First-principles data

compound, system, theory, remark, log10 of the rate constant (s⁻¹) for reaction from the adsorbed state at 300 °C, log10 of the rate constant (s⁻¹) for reaction from the adsorbed state at 400 °C
α-cristobalite SiO2(101) slab with 4.9 single Si–OH groups per square nanometer of surface, "reaction Zr-O-H* + GaMe3 → Zr-O-GaMe2* + CH4 (next cycle's ligand exchange; following O-H* + ZrCl4 → O-ZrCl3* + HCl and then O-ZrCl3* + H2O → O-ZrCl2(OH)* + HCl and then O-ZrCl2(OH)* + H2O → O-ZrCl(OH)2* + HCl and then O-ZrCl(OH)2* + H2O → O-Zr(OH)3* + HCl; the grafted Zr is bonded to one O and one OH of the surface), periodic cell with a 1.63 nm² cross section", transition-state theory on HSE06-D3(BJ)//r2SCAN+rVV10, r2SCAN+rVV10 missed its lab check on barriers, 6.7, 7.6